First-principles data

According to MACE-MPA-0 (machine-learned potential), Co₄Ni₃ (I4/mmm, tetragonal) has an elastic constant C44 of 140.7 GPa, a Poisson's ratio (Hill average) of 0.284, a longitudinal speed of sound in a polycrystal of 6.339 km/s, a transverse speed of sound in a polycrystal of 3.480 km/s and an elastic Debye temperature of 520.3 K.